DFT results

vitreous GeSe, reaction Ge-Se + H2 → Ge-H + H-Se of one molecule with one Ge-Se bond, at one 2.53 Å bond picked for a low transition state, with the attacked Ge bonded to 2 Se and 1 Ge, and the leaving Se to 2 Ge at an angle of 99° to the bond, in the product; r2SCAN+rVV10 (remark: a learned potential made the glass); q_Bader(attacked Ge): 0.56 e; Bader charge on the leaving Se atom: -0.25 e; Bader charge on the attacking H atom of the molecule: -0.37 e; Bader effective charge of the H atom that undergoes transfer: -0.02 e